First-principles data

wurtzite aluminum nitride (space group P63mc, hexagonal), neutral oxygen interstitial defect (O_i), 48-atom simulation cell, with respect to the elemental phases by LDA (remark: doubtful: it includes the strain energy of another functional's geometry) → defect formation enthalpy ΔH_f 0.61 eV
ZrMoSe2Te2 (space group Pm, monoclinic), neutral molybdenum vacancy (V_Mo), 24-atom simulation cell, with respect to the elemental phases by LDA → defect formation enthalpy ΔH_f 3.40 eV